Computed values

PBEsol+DMFT gives orthorhombic Ti2GaGe3 in Amm2 (+2.4% (001) biaxial strain, out-of-plane dimension fixed) a largest lasting moment of a d shell in the paramagnet of 0.104 μB, a largest instantaneous moment of a d shell of 1.641 μB and a mass enhancement of the quasiparticles of 1.140.